Calculated properties

vdW-DF gives RuIrO4 (P21/c) (-4.5% biaxial strain in the (001) plane, other dimensions held) an electronic density of states near the Fermi level (within about 0.4 eV) of 0.515 states/eV per atom. PBE gives VW (Pm-3m) an electronic density of states near the Fermi level (within about 0.4 eV) of 0.770 states/eV per atom. PBEsol predicts that AlTa5C6 (P-3m1) has an electronic density of states near the Fermi level (within about 0.4 eV) of 0.277 states/eV per atom. rev-vdW-DF2 predicts that PbSi5C5Sn (P3m1) has an electronic density of states near the Fermi level (within about 0.4 eV) of 0.131 states/eV per atom.